First-principles data

crystal & symmetry & case & functional & result \\
\hline
L11 AgPt & R-3m, rhombohedral & (11-20) surface, 8.3 Å thick film & GGA-PBEsol & work function Φ 4.80 eV \\
ordered Cs0.5Rb0.5I & - & (11-20)-oriented film, ~11 Å thick ({110} of the parent cubic lattice) & HSE & E_vac − E_VBM 5.93 eV \\
Ti5VN6 & C2/m & (100) surface, 18.8 Å film & r²SCAN & average nearest-neighbour interatomic distance 2.061 angstrom; height difference between the highest and lowest nuclei in the film 17.02 angstrom; smallest interatomic separation 1.960 angstrom \\
tetradymite-type Sb2SeTe2 & R-3m, rhombohedral & two-dimensional crystal, layer number N = 1 & PBE+D3 & E_vac − E_VBM 4.94 eV \\